CuGaS₂ (copper thiogallate) (Pmn2₁, #31) by DFT-r2SCAN => Cu root mean square displacement (1D RMSD) at 298 K 0.125 angstrom, Ga root mean square displacement (1D RMSD) at 298 K 0.095 angstrom, S root mean square displacement (1D RMSD) at 298 K 0.092 angstrom
Ga₄Cr₂O₉ (P3̄c1, #165) by r²SCAN+U => Ga root mean square displacement (1D RMSD) at 298 K 0.058 angstrom, Cr root mean square displacement (1D RMSD) at 298 K 0.053 angstrom, O root mean square displacement (1D RMSD) at 298 K 0.064 angstrom